PBEsol on r²SCAN geometries predicts that bismuth diffusion by exchange with a vacancy in TiC (Fm-3m) (C-substitutional, in a pair with V_C, rich limits at Δμi = 0 or zero vacancy formation energy, whichever is reached first, without other compounds) (remark: the same calculation in r2SCAN missed its lab check; diffusion in real samples may be far faster) has an activation energy of diffusion with equilibrium vacancies, Ti-rich of 2.99 eV and an activation energy of diffusion with equilibrium vacancies, C-rich of 3.66 eV.
HSE gives an aluminum–hydrogen defect pair (Al_Si–H_i) in Si2N2O (Cmc2_1) (most stable geometry for each charge state) (remark: the supercell may bias an open shell's anisotropy; not checked against measurements) a CTL (+1/0) referenced to the valence band edge, cell volume changed hydrostatically by -1.5% of 0.056 eV, a CTL (+1/0) referenced to the valence band edge, cell volume changed hydrostatically by +1.5% of 0.006 eV, a thermodynamic transition level ε(+1/0) relative to the valence band maximum under -2% biaxial strain in the (001) plane of 0.144 eV, an ε(+1/0) − E_VBM under [100] uniaxial stress at -1% strain of 0.049 eV and an ε(+1/0) − E_VBM under [100] uniaxial stress at +1% strain of 0.008 eV.
r²SCAN+rVV10 predicts that one H2O molecule in amorphous As2Se3 (at one cell's bottleneck, centred 2.43 Å from the nearest atom of the undisturbed glass, closest contact H to Se 2.66 Å, at the transition state) (remark: a learned potential made the glass; a lower path may be missing) has a rigid-host harmonic frequency ω of guest mode 7 (in descending order of frequency) of 170 cm^-1 and a rigid-host harmonic frequency ω of guest mode 8 (in descending order of frequency) of 170 cm^-1.
RPBE//rev-vdW-DF2 predicts that the reaction Al(CH3CH(CH2)CH3)3* → Al(CH3CH(CH2)CH3)2* + CH3CH(CH2)CH3* on Al/Ni-terminated NiAl(110) precovered with 2.4 Me-amd per nm² (1.64 nm² cell, Me-amd: N,N'-dimethylacetamidinate) (remark: the layer rearranges into a higher form than its reference, and a lower one may exist; any barrier to entering the layer is left out) has an energy of the activated complex relative to the reactant in the gas phase of 4.44 eV.